DFT results

compound  symmetry  case  theory  remark  result
Pb3ICl5  -  sheet  GGA-PBEsol  doubtful  electron affinity (EA) 4.09 eV
Rb2O6IBr  R3m  neutral I interstitial, 30-atom cell  GGA-PBEsol  doubtful  total magnetic moment per cell 0.500 μB; highest spin magnetic moment among all atomic sites 0.079 μB
spinel ZnGa2O4  Fd-3m  neutral O interstitial, 28-atom cell  GGA-PBE  -  greatest distance moved by any host atom 0.691 Å
tetragonal AgAl2Co  P4/mmm, #123  (110) facet, 4.0 Å thin film  GGA-PBEsol  -  E_vac − EF 4.59 eV
cubic Ag2O  Pn-3m  (111) surface, 13.6 Å film  GGA-PBEsol  -  electron affinity (EA) 4.65 eV
orthorhombic CaPdZn4  Cmmm, #65  -  PET-OMat-S (machine-learned potential)  -  formation energy -0.42 eV atom⁻¹
V2S3Se  P3m1  Br substituting for S (site 3 of 3), 1 in 12  PBE+D3(BJ)  -  cell length a 3.185 Å; c-axis length 11.96 Å; mean distance between the dopant and its 3 nearest neighbours 2.551 Å; volume change per atom 1.906 %
orthorhombic C3Hf2Nb  Immm, #71  -  GGA-PBE  -  electronic density of states near the Fermi level (within about 0.4 eV) 0.245 states/eV per atom